Computed values

La₂Au₃Zn₅ (space group No. 72) by r²SCAN => Im ε_inter at ħω = 0.5 eV 146, Im ε_inter at ħω = 0.75 eV 76, Im ε_inter at ħω = 1 eV 39, Im ε_inter at ħω = 1.25 eV 28, Im ε_inter at ħω = 1.5 eV 20, Im ε_inter at ħω = 2 eV 12
Y₆RhGa₂ (space group No. 189) by r²SCAN => Im ε_inter at ħω = 3 eV 13, Im ε_inter at ħω = 5 eV 6.9
CuAuBi (space group P-3m1) by r²SCAN+rVV10 => Im ε_inter at ħω = 0.5 eV 61, Im ε_inter at ħω = 0.75 eV 57, Im ε_inter at ħω = 1 eV 55, Im ε_inter at ħω = 1.25 eV 37, Im ε_inter at ħω = 1.5 eV 34, Im ε_inter at ħω = 2 eV 20
LaScSi (space group No. 129) by r²SCAN => Im ε_inter at ħω = 0.5 eV 17, Im ε_inter at ħω = 0.75 eV 19, Im ε_inter at ħω = 1 eV 19, Im ε_inter at ħω = 1.25 eV 14, Im ε_inter at ħω = 1.5 eV 13, Im ε_inter at ħω = 2 eV 18